r²SCAN predicts that ScAgGe(101̄0) surface (P6̄2m, #189) (3.9 Å slab) (remark: doubtful: it includes the strain energy of another functional's geometry) has a surface energy of 1.4 J/m2. optB86b-vdW predicts that Ni₂GeSi(010) surface (P2₁/m, #11) (5.1 Å slab) (remark: doubtful: it includes the strain energy of another functional's geometry) has a surface energy of 1.8 J/m2. EAM (force field) gives Ti₂CuAl(110) surface (Pmmm, #47) (7.0 Å slab) a surface energy of 1.3 J/m2. As measured, TiO2 (rutile, P42/mnm) has a mean surface energy of 2.2 J/m² (surface enthalpy). r²SCAN predicts that α-PbO2-type titania(100) surface (4.5 Å slab) has a surface energy of 1.4 J/m2. PBEsol predicts that the (010) surface of Ta4VC5 (Immm) (8.8 Å film) has a surface energy of 1.7 J/m2. MACE-MPA-0 (machine-learned potential) gives B2 ruthenium monosilicide(110) surface (6.1 Å slab) a surface energy of 1.8 J/m2. PBEsol predicts that B1 cesium chloride(001) surface (3.4 Å slab) has a surface energy of 0.1 J/m2. In experiments on SiC (phase not stated), the mean surface energy is 2.8 J/m² (ceramic). optB88-vdW gives the (112̄0) surface plane of SiC (silicon carbide) (P3m1, #156) (4.6 Å slab) (remark: doubtful: it includes the strain energy of another functional's geometry) a surface energy of 2.8 J/m2. PW91 predicts that the (10-10) surface of RuNi (R-3m) (5.3 Å film) (remark: doubtful: it includes the strain energy of another functional's geometry) has a surface energy of 2.6 J/m2. PET-OMAD-S+D3(BJ) (machine-learned potential) gives Ga₅PAs₄(112̄0) surface (R3m, #160) (6.0 Å slab) a surface energy of 1.0 J/m2. PBE gives PdPtSbI(112̄0) surface (P3m1, #156) (4.2 Å slab) a surface energy of 0.3 J/m2. optB86b-vdW predicts that the (010) surface of TiPtSi2 (Pmc21) (13.3 Å film) (remark: doubtful: it includes the strain energy of another functional's geometry) has a surface energy of 1.8 J/m2. PBE predicts that half-Heusler ZrCoSb(110) surface (10.8 Å slab) has a surface energy of 1.7 J/m2. PBE predicts that Ti₂CN(101̄0) surface (P3̄m1, #164) (5.2 Å slab) has a surface energy of 2.3 J/m2. r²SCAN gives CoNiGeSi(010) surface (Pmn2₁, #31) (5.3 Å slab) (remark: doubtful: it includes the strain energy of another functional's geometry) a surface energy of 2.2 J/m2. PBE predicts that rutile vanadium dioxide(100) surface (6.8 Å slab) (remark: doubtful: it includes the strain energy of another functional's geometry) has a surface energy of 0.7 J/m2. PBE predicts that Co₂HfSi₂(100) surface (I4/mmm, #139) (9.3 Å slab) has a surface energy of 2.6 J/m2. PBEsol predicts that pyrite-type ruthenium ditelluride(001) surface (6.4 Å slab) has a surface energy of 1.0 J/m2. SevenNet-l3i5 (machine-learned potential) gives the (100) surface of VTaO4 (Cmmm) (9.9 Å film) a surface energy of 1.3 J/m2. PBEsol gives MgZn₅O₆(101̄0) surface (P31m, #157) (14.6 Å slab) a surface energy of 1.1 J/m2. PBE gives TaNbO₅(010) surface (P2₁/m, #11) (3.8 Å slab) (remark: doubtful: it includes the strain energy of another functional's geometry) a surface energy of 0.5 J/m2. AM05 gives L12-ordered CoPd₃(111) surface (4.5 Å slab) (remark: doubtful: it includes the strain energy of another functional's geometry) a surface energy of 1.8 J/m2. In experiments on W (Im-3m), the mean surface energy is 2.9 J/m² (crystal-vapor). EAM (force field) gives the (110) surface plane of W (tungsten) (13.4 Å slab) a surface energy of 2.3 J/m2. PBEsol gives CoAl₂(112̄0) surface (P3̄m1, #164) (6.9 Å slab) a surface energy of 1.8 J/m2. PBEsol predicts that the (010) surface plane of SrSO₃ (strontium sulfite) (P2₁/m, #11) (10.5 Å slab) has a surface energy of 0.6 J/m2. EAM (force field) gives PdNi(112̄0) surface (R3̄m, #166) (6.6 Å slab) a surface energy of 1.8 J/m2. MACE-MPA-0 (machine-learned potential) predicts that the (010) surface of YScN2 (C2/m) (6.6 Å film) has a surface energy of 2.0 J/m2. MACE-MPA-0 (machine-learned potential) gives the (001) surface plane of ZrTiO₄ (zirconium titanate) (C2/m, #12) (7.2 Å slab) a surface energy of 1.3 J/m2. In the lab, the (001) surface of MgO (Fm-3m) shows a surface energy of 1.2 J/m² ((001) face, extrapolated to 0 K). PBE gives the (001) surface plane of MgO (magnesia) (4.3 Å slab) a surface energy of 0.9 J/m2. PBE predicts that the (001) surface of ZrTi2N3 (Immm) (18.6 Å film) has a surface energy of 2.7 J/m2. MACE-MPA-0 (machine-learned potential) predicts that Cu₂GaAlO₄(010) surface (C2/m, #12) (4.4 Å slab) has a surface energy of 1.1 J/m2. SevenNet-0 (machine-learned potential) gives Au₃CuSn₄(100) surface (C2/m, #12) (10.8 Å slab) a surface energy of 0.5 J/m2.